* Te-doped 2H-WSe₂ (P63/mmc, 6.25% of Se sites substituted, 2.0×10²¹ cm⁻³), neutral dopants periodically arranged in the layered bulk, cell fixed to the undoped r2SCAN+rVV10 one, spin-orbit interaction omitted: LAK on r2SCAN+rVV10 geometries (remark: not checked against measurements) K→H conduction valley energy at fraction 0.25 relative to the conduction band edge (undoped host) 0.263 eV, variation with doping of Ec − E_CBM for the valley at 0.25 of the way from K to H 0.079 eV, valence-band maximum minus the K valence-valley energy, undoped host 0.223 eV, change on doping in the depth of the valence valley at K below the valence band edge -0.029 eV